Simulation summary

rev-vdW-DF2//r2SCAN+rVV10 run on (10-14)-oriented MgCl2 surface, reaction Mg(OH)* + Cl* → Mg vacancy + MgCl(OH)(g) at a top Mg atom (originally bonded to 5 Cl), 1.56 nm² cell (remark: not checked against measurements) finished: etch product desorption energy = 3.87 eV
rev-vdW-DF2//r2SCAN+rVV10 run on α-AlF3(01-12) with one added AlF3 unit, reaction AlCl2* + F* → AlFCl2(g) at the added Al atom (originally bonded to 5 F), 1.92 nm² cell (remark: not checked against measurements; a state may be metastable) finished: etch product desorption energy = 2.61 eV
rev-vdW-DF2//r2SCAN+rVV10 run on β-Ga2O3(010) slab with a fluorinated surface holding 11.6 F per nm², reaction Ga* + 3 F* → Ga vacancy + GaF3(g) at a top Ga atom (originally bonded to 3 F and 2 O), 1.37 nm² cell (remark: not checked against measurements; the surface is metastable, as it has a lower form) finished: etch product desorption energy = 3.98 eV
RPBE//r2SCAN+rVV10 run on β-ZrF4(100) slab with one ZrF4 unit added, reaction ZrCl3* + F* → ZrFCl3(g) at the added Zr atom (originally bonded to 6 F), 1.54 nm² cell (remark: not checked against measurements) finished: etch product desorption energy = -0.55 eV
ωB97M-V//r2SCAN+rVV10 run on (10-10) surface of fluorinated wurtzite-type ZnO, 11.9 F atoms/nm², reaction Zn(dmae)* + F* → Zn vacancy + ZnF(dmae)(g) (dmae = 2-dimethylaminoethoxide) at a top Zn atom (originally bonded to 4 F and 1 O), 1.34 nm² cell (remark: not checked against measurements; the surface is metastable, as it has a lower form) finished: etch product desorption energy = 3.41 eV
ωB97M-V//r2SCAN+rVV10 run on bare bixbyite In2O3(111), reaction InCl3(N2H4)2* + 3 H* (on O) → In vacancy holding 3 H + InCl3(N2H4)2(g) at a top In atom (originally bonded to 5 O), 1.78 nm² cell (remark: not checked against measurements; a state may be metastable) finished: etch product desorption energy = 3.39 eV
HSE06-D3(BJ)//r2SCAN+rVV10 run on fluorinated m-HfO2(-111), F areal density 18.3 × 10¹⁴ cm⁻², reaction Hf(dmae)2* + 2 F* → Hf vacancy + HfF2(dmae)2(g) (dmae = 2-dimethylaminoethoxide) at a top Hf atom (originally bonded to already come out onto the surface, 6.3 Å from its site, and has 6 F), in a rebuilt form of the surface, 1.31 nm² cell (remark: not checked against measurements; includes a rearrangement of the surface; the last uptake includes an O atom's return to its site; the surface has many rebuilt forms, and lower ones may exist; the surface is metastable, as it has a lower form) finished: etch product desorption energy = 4.03 eV
r2SCAN+rVV10 run on amorphous ZrF4, reaction Zr(CH3)* + 3 F* → Zr vacancy + ZrF3(CH3)(g) at a top Zr atom (originally bonded to 6 F), 1.39 nm² cell (remark: not checked against measurements; one site of one small amorphous model) finished: etch product desorption energy = 2.80 eV
r2SCAN+rVV10 run on a-HfF4, reaction Hf(TMEDA)* + 4 F* → Hf vacancy + HfF4(TMEDA)(g) (TMEDA = tetramethylethylenediamine) at a top Hf atom (originally bonded to 6 F), 1.39 nm² cell (remark: not checked against measurements; one site of one small amorphous model) finished: etch product desorption energy = 3.23 eV
rev-vdW-DF2//r2SCAN+rVV10 run on fluorinated anatase TiO2(101), with 10.3 F per nm², reaction Ti(hfac)3* + F* → Ti vacancy + TiF(hfac)3(g) at a top Ti atom (originally bonded to 4 O and 2 F), 1.16 nm² cell (remark: not checked against measurements; a state may be metastable; crowded by its periodic images; the last uptake includes an O atom's return to its site) finished: etch product desorption energy = 1.79 eV
ωB97M-V//r2SCAN+rVV10 run on fluorinated m-HfO2(-111), F areal density 18.3 × 10¹⁴ cm⁻², reaction HfCl3* + F* → Hf vacancy + HfFCl3(g) at a top Hf atom (originally bonded to already come out onto the surface, 6.3 Å from its site, and has 6 F), in a rebuilt form of the surface, 1.31 nm² cell (remark: not checked against measurements; the surface has many rebuilt forms, and lower ones may exist; the surface is metastable, as it has a lower form) finished: etch product desorption energy = 2.83 eV
r2SCAN+rVV10 run on (01-12)-oriented InF3 surface, reaction In(PMe3)* + 3 F* → In vacancy + InF3(PMe3)(g) at a top In atom (originally bonded to 6 F), 1.17 nm² cell (remark: not checked against measurements) finished: etch product desorption energy = 4.96 eV
HSE06-D3(BJ)//r2SCAN+rVV10 run on GaF3(01-12) at its fivefold site, reaction GaI3* → Ga vacancy + GaI3(g) at a top Ga atom (originally bonded to 5 F), 2.01 nm² cell (remark: not checked against measurements; a state may be metastable) finished: etch product desorption energy = 2.29 eV
r2SCAN+rVV10 run on (0001)-oriented LaF3 surface, reaction La(NMe3)* + 3 F* → La vacancy + LaF3(NMe3)(g) at a top La atom (originally bonded to 9 F), 1.33 nm² cell (remark: not checked against measurements) finished: etch product desorption energy = 6.13 eV
rev-vdW-DF2//r2SCAN+rVV10 run on MgF2(110), reaction MgCl2* → Mg vacancy + MgCl2(g) at a top Mg atom (originally bonded to 5 F), 1.58 nm² cell (remark: not checked against measurements; a state may be metastable) finished: etch product desorption energy = 3.90 eV
HSE06-D3(BJ)//r2SCAN+rVV10 run on amorphous HfOF2, reaction Hf(CH3)2* + 2 F* → Hf vacancy + HfF2(CH3)2(g) at a top Hf atom (originally bonded to 6 F), 1.39 nm² cell (remark: not checked against measurements; one site of one small amorphous model) finished: etch product desorption energy = 2.24 eV
RPBE//r2SCAN+rVV10 run on ScF3(100) at its fivefold site, reaction Sc(acac)* + 2 F* → Sc vacancy + ScF2(acac)(g) at a top Sc atom (originally bonded to 5 F), 1.62 nm² cell (remark: not checked against measurements; the vacancy's form may be peculiar to r2SCAN+rVV10) finished: etch product desorption energy = 4.12 eV
r2SCAN+rVV10 run on amorphous Al2O3 with 7.2 F/nm², reaction Al(C2H5)* + 2 F* → Al vacancy + AlF2(C2H5)(g) at a top Al atom (originally bonded to 2 O and 2 F), 1.11 nm² cell (remark: not checked against measurements; one patch of a glass that a learned potential made; the surface is metastable, as it has a lower form) finished: etch product desorption energy = 3.22 eV
rev-vdW-DF2//r2SCAN+rVV10 run on Cu2O (111) surface, no adsorbates, reaction Cu(acac)* + H* (on O) → Cu vacancy holding 1 H + Cu(acac)(g) at a top Cu atom (originally bonded to 1 O), 1.24 nm² cell (remark: not checked against measurements; its electronic state is in doubt) finished: etch product desorption energy = 2.52 eV
rev-vdW-DF2//r2SCAN+rVV10 run on (110)-oriented ZnF2 surface, reaction Zn* + 2 F* → Zn vacancy + ZnF2(g) at a top Zn atom (originally bonded to 5 F), 1.65 nm² cell (remark: not checked against measurements) finished: etch product desorption energy = 3.09 eV
r2SCAN+rVV10 run on NiCl2(10-14) with one added NiCl2 unit, reaction Ni(py)* + 2 Cl* → NiCl2(py)(g) (py = pyridine) at the added Ni atom (originally bonded to 4 Cl), 1.44 nm² cell (remark: not checked against measurements) finished: etch product desorption energy = 2.11 eV
RPBE//r2SCAN+rVV10 run on (100)-oriented LiF surface, reaction Li(CO)* + F* → Li vacancy + LiF(CO)(g) at a top Li atom (originally bonded to 5 F), 1.18 nm² cell (remark: not checked against measurements) finished: etch product desorption energy = 2.88 eV
r2SCAN+rVV10 run on (10-14)-oriented CoCl2 surface, reaction Co(hfac)* + Cl* → Co vacancy + CoCl(hfac)(g) at a top Co atom (originally bonded to 5 Cl), 1.49 nm² cell (remark: not checked against measurements) finished: etch product desorption energy = 2.11 eV
RPBE//r2SCAN+rVV10 run on surface-fluorinated bixbyite Y2O3(111) (F coverage: 3.1 atoms/nm²), reaction Y(CH3)* + 2 F* → Y vacancy + YF2(CH3)(g) at a top Y atom (originally bonded to 3 O and 3 F), 1.94 nm² cell (remark: not checked against measurements) finished: etch product desorption energy = 5.65 eV